Crystal	Space group	Case	Theory	Result
HfZr2Ti2N5(010)	No. 71	8.9 Å thick film	hybrid DFT (HSE06)	average DOS within approximately ±0.2 eV of the Fermi level 0.455 states/eV per atom
TaPd6Al	No. 123	substitutional Ag impurity at the Pd site (next to 4 Al and 8 Pd), on 1 of 24 sublattice sites	DFT (r2SCAN)	cell parameter a 3.922 Å; unit cell dimension c 7.760 Å; ⟨dNN⟩ (dopant site, 12-fold coordination) 2.802 Å; relative change in mean atomic volume 0.476 %